DFT results

Crystal & Space group & System & Theory & Work function [eV] \\
\hline
L21 ScNi2Ga(100) surface & - & top layer ScGa, then 2 Ni & r2SCAN & 3.47 \\
As5 Ba8 Se1(110) surface & I-4 & top layer Se, then Ba & r2SCAN+rVV10 & 4.05 \\
Al1 Co2 Sc1 Zr1(101) surface & Imm2 & top layer Sc, then 2 Co & r2SCAN & 2.90 \\
scandium digermanide(001) surface & Cmcm & top layer ScGe2, then ScGe2 & r2SCAN & 4.21 \\
Ga1 Pt1 Zr1(10-10) surface & P-62c & top layer half a plane of Ga, then 2 Pt & r2SCAN & 4.50 \\
Ge2 La1 Ni2(001) surface & I4/mmm & top layer half a plane of La, then Ge & r2SCAN & 2.32 \\
LaYAg2Sn2 & P3m1 & (0001) surface, ending in Ag over Sn & r2SCAN & 4.93 \\
Ni1 Pb1 Y1(101) surface & Pnma & top layer Y, then Ni1 Pb1 Y1 & r2SCAN & 3.27 \\
ordered W0.75Mo0.25Te0.5SeS0.5(0001) surface & P3m1 & top layer S, then W, S, Se and Mo & r2SCAN+rVV10 & 4.90 \\
SrLa3Cr4O12 & Cm & (110) surface, ending in 2 O over O and La2Cr2 & r2SCAN & 4.93 \\
B4 La2 Rh5(010) surface & Fmmm & top layer La2Rh, then 2 B & r2SCAN & 3.45 \\
Be5 Co1(111) surface & F-43m & top layer 3 Be, then Co & r2SCAN & 4.59 \\
Sb2 Se1(0001) surface & P-3m1 & top layer Sb, then Sb and Sb & r2SCAN+rVV10 & 4.19 \\
O6 Ru1 Sr2 Zn1(31-1) surface & C2/m & top layer O, then O & r2SCAN & 5.42 \\
ScFe6Ge4 & R-3m & (0001) surface, ending in Ge over 3 Fe & r2SCAN & 4.94 \\
Ba4 Mo3 O10(101) surface & I4/mmm & top layer Ba, then O, Ba and O & r2SCAN & 1.57 \\
Co3 Ga2 Ge2(001) surface & Immm & top layer half a plane of Co, then Ga & r2SCAN & 4.24 \\
Ba3AlO5 & I4/mcm & (110) surface, ending in 2 O over Ba2Al2O4 & r2SCAN & 5.71 \\
Sc2PdAg & P4/mmm & (100) surface, ending in PdAg over 2 Sc & r2SCAN & 4.15 \\
Cu7 Mn1(110) surface & Fm-3m & top layer MnCu3, then 4 Cu & r2SCAN & 4.06 \\
Fe3CoSi4 & R3 & (01-12) surface, ending in Si over FeSi and Fe & r2SCAN & 4.97 \\
Ca2 Cu3 Si1(20-1) surface & Cm & top layer Ca, then Si & r2SCAN & 2.75 \\
Al1 C3 Y3(001) surface & Pmma & top layer C, then 2 Y & r2SCAN+rVV10 & 3.42 \\
LaRh3Si2 & Imma & (110) surface, ending in half a plane of Rh over Si & r2SCAN & 4.10 \\
Sr2GaSi3 & Pmm2 & (100) surface, ending in SrGaSi over SrSi2 & r2SCAN & 3.55 \\
ordered VW0.25Mo0.75(010) surface & Pmmm & top layer V2Mo2, then V2WMo & r2SCAN & 4.67 \\
Ge2Te2S & Cmc21 & (001) surface, ending in Te over Ge & r2SCAN+rVV10 & 4.52 \\
Fe2 Si2 U1(001) surface & I4/mmm & top layer half a plane of U, then Si & r2SCAN & 3.20 \\
Co1 Gd3 Ni1(001) surface & C2/m & top layer Gd, then Gd and Co & r2SCAN & 3.19 \\
Al2 Ga4 La3(001) surface & C2/m & top layer Ga, then La & r2SCAN & 3.70 \\
C1 Ga2 Mn6(101) surface & P4/mmm & top layer half a plane of Mn, then MnGa & r2SCAN & 3.88 \\
TiRh3 & Pm-3m & (100) surface, ending in 2 Rh over TiRh & r2SCAN & 4.71 \\